An O atom (neighbours Ga at 1.85 Å (which has 4 O), In at 2.10 Å (5 O), In at 2.14 Å (5 O)) in amorphous InGaZnO4 (a-InGaZnO4) (no defects, quench #4, broadening = 1 eV, energy calibrated to expt. ZnO peak) was studied in r2SCAN with a full core hole (remark: not checked against measurements; a learned potential made the glass), where its peak cross-section of the O K-edge absorption (1st of 2 peaks) equals 0.98 Mb and its peak cross-section of the O K-edge absorption (2nd of 2 peaks) equals 0.97 Mb.
An O atom (neighbours Zn at 2.07 Å (which has 4 O), In at 2.15 Å (5 O), In at 2.20 Å (5 O), In at 2.25 Å (5 O); 3.34 Å from the defect) at an O vacancy (charge +2; the missing O was bonded to 3 In and 1 Zn; nearest metals Zn at 1.9 Å, In at 1.9 Å, In at 2.6 Å, In at 2.9 Å and In at 3.0 Å) in a-InGaZnO (In:Ga:Zn = 3:1:2) (1 eV broadening applied, energy calibrant: measured ZnO peak) was studied in r2SCAN with half a core hole (remark: not checked against measurements; a learned potential made the glass), where its peak cross-section of the O K-edge absorption (1st of 2 peaks) equals 1.57 Mb and its peak cross-section of the O K-edge absorption (2nd of 2 peaks) equals 0.97 Mb.
Within r2SCAN with half a core hole, an O atom (neighbours Zn at 1.87 Å (which has 4 O), Zn at 2.01 Å (5 O), In at 2.18 Å (6 O), In at 2.18 Å (6 O)) in In-Zn-O in the amorphous phase (In:Zn at. ratio 1:1) (no defects, quench #3, broadening = 1 eV, energy calibrated to expt. ZnO peak) (remark: not checked against measurements; a learned potential made the glass) is found to have a peak cross-section of the O K-edge absorption (1st of 2 peaks) of 1.03 Mb and a peak cross-section of the O K-edge absorption (2nd of 2 peaks) of 1.16 Mb.
An O atom (neighbours In at 2.10 Å (which has 6 O), In at 2.11 Å (6 O), In at 2.13 Å (6 O)) in amorphous In2O3 (defect-free, quenched sample 1, 1 eV broadening, energy scale calibrated to ZnO's measured peak) was studied in r2SCAN with half a core hole (remark: not checked against measurements; a learned potential made the glass), where its peak cross-section of the O K-edge absorption (1st of 4 peaks) equals 1.04 Mb, its peak cross-section of the O K-edge absorption (2nd of 4 peaks) equals 0.93 Mb, its peak cross-section of the O K-edge absorption (3rd of 4 peaks) equals 0.72 Mb and its peak cross-section of the O K-edge absorption (4th of 4 peaks) equals 0.79 Mb.
An O atom (neighbours Zn at 2.04 Å (which has 5 O), In at 2.08 Å (5 O), In at 2.09 Å (6 O)) in a-InGaZnO (In:Ga:Zn = 10:1:1) (quench 3, defect-free, rearranged to lower energy, 1 eV broadening, energies calibrated to expt. ZnO peak) was studied in r2SCAN with a full core hole (remark: not checked against measurements; a learned potential made the glass), where its peak cross-section of the O K-edge absorption (1st of 3 peaks) equals 0.67 Mb, its peak cross-section of the O K-edge absorption (2nd of 3 peaks) equals 0.78 Mb and its peak cross-section of the O K-edge absorption (3rd of 3 peaks) equals 0.73 Mb.
An O atom (neighbours Zn at 1.94 Å (which has 5 O), In at 2.04 Å (6 O), In at 2.18 Å (4 O); 3.98 Å from the defect) at an O vacancy (charge 0; the missing O was bonded to 2 In, 1 Ga and 1 Zn; nearest metals Ga at 1.6 Å, In at 1.8 Å, Zn at 2.3 Å, In at 2.7 Å and In at 3.5 Å) in a-InGaZnO (In:Ga:Zn = 5:1:6) (1 eV broadening applied, energy calibrant: measured ZnO peak) was studied in r2SCAN with half a core hole (remark: not checked against measurements; a learned potential made the glass), where its peak cross-section of the O K-edge absorption (1st of 4 peaks) equals 0.86 Mb, its peak cross-section of the O K-edge absorption (2nd of 4 peaks) equals 0.84 Mb, its peak cross-section of the O K-edge absorption (3rd of 4 peaks) equals 0.68 Mb and its peak cross-section of the O K-edge absorption (4th of 4 peaks) equals 0.66 Mb.
Within r2SCAN with a full core hole, an O atom (neighbours Zn at 1.90 Å (which has 4 O), In at 2.09 Å (6 O), In at 2.15 Å (7 O)) in a-InGaZnO (In:Ga:Zn = 2:1:1) (no defects, quench #2, broadening = 1 eV, energy calibrated to expt. ZnO peak) (remark: not checked against measurements; a learned potential made the glass) is found to have a peak cross-section of the O K-edge absorption (1st of 4 peaks) of 0.83 Mb, a peak cross-section of the O K-edge absorption (2nd of 4 peaks) of 0.85 Mb, a peak cross-section of the O K-edge absorption (3rd of 4 peaks) of 0.37 Mb and a peak cross-section of the O K-edge absorption (4th of 4 peaks) of 0.35 Mb.
An O atom (neighbours Ga at 1.81 Å (which has 4 O), Zn at 1.88 Å (4 O), Zn at 1.91 Å (4 O); 2.96 Å from the defect) at an O vacancy (charge +2; the missing O was bonded to 1 Ga and 3 Zn; nearest metals Zn at 2.0 Å, Zn at 2.5 Å, Zn at 2.7 Å, Ga at 2.8 Å and Ga at 3.1 Å) in a-InGaZnO (In:Ga:Zn = 1:3:6) (1 eV broadening applied, energy calibrant: measured ZnO peak) was studied in LAK with a full core hole on r2SCAN geometries (remark: not checked against measurements; a learned potential made the glass; includes a lasting rearrangement of the glass), where its peak cross-section of the O K-edge absorption (1st of 3 peaks) equals 0.90 Mb, its peak cross-section of the O K-edge absorption (2nd of 3 peaks) equals 0.76 Mb and its peak cross-section of the O K-edge absorption (3rd of 3 peaks) equals 0.51 Mb.
An O atom (neighbours In at 2.12 Å (which has 5 O), In at 2.16 Å (6 O), In at 2.25 Å (6 O), In at 2.37 Å (6 O)) in a-InGaZnO (In:Ga:Zn = 4:2:3) (no defects, quench #1, broadening = 1 eV, energy calibrated to expt. ZnO peak) was studied in r2SCAN with half a core hole (remark: not checked against measurements; a learned potential made the glass), where its peak cross-section of the O K-edge absorption (1st of 2 peaks) equals 1.07 Mb and its peak cross-section of the O K-edge absorption (2nd of 2 peaks) equals 0.91 Mb.
Within LAK with a full core hole on r2SCAN geometries, an O atom (of a hydroxyl; neighbours Zn at 1.98 Å (which has 4 O), Zn at 2.09 Å (4 O), Zn at 2.13 Å (5 O); H at 1.026 Å; 1.03 Å from the defect) at interstitial H (charge +1; as a hydroxyl; nearest metals Zn at 2.3 Å, Zn at 2.3 Å, Zn at 2.5 Å, Zn at 2.5 Å and In at 2.6 Å) in amorphous In-Zn oxide (In:Zn = 1:3) (1 eV broadening, energy scale calibrated to ZnO's measured peak) (remark: not checked against measurements; a learned potential made the glass) is found to have a peak cross-section of the O K-edge absorption (the only peak) of 1.58 Mb.
Within LAK with a full core hole on r2SCAN geometries, an O atom (neighbours Zn at 1.93 Å (which has 4 O), In at 2.05 Å (5 O), In at 2.17 Å (5 O)) in a-InGaZnO (In:Ga:Zn = 1:1:2) (no defects, quench #2, broadening = 1 eV, energy calibrated to expt. ZnO peak) (remark: not checked against measurements; a learned potential made the glass) is found to have a peak cross-section of the O K-edge absorption (1st of 3 peaks) of 1.01 Mb, a peak cross-section of the O K-edge absorption (2nd of 3 peaks) of 0.78 Mb and a peak cross-section of the O K-edge absorption (3rd of 3 peaks) of 0.45 Mb.
An O atom (neighbours Ga at 1.80 Å (which has 4 O), Zn at 1.97 Å (4 O), In at 2.13 Å (6 O)) in a-InGaZnO (In:Ga:Zn = 4:1:1) (no defects, quench #1, broadening = 1 eV, energy calibrated to expt. ZnO peak) was studied in r2SCAN with a full core hole (remark: not checked against measurements; a learned potential made the glass), where its peak cross-section of the O K-edge absorption (1st of 2 peaks) equals 1.09 Mb and its peak cross-section of the O K-edge absorption (2nd of 2 peaks) equals 0.84 Mb.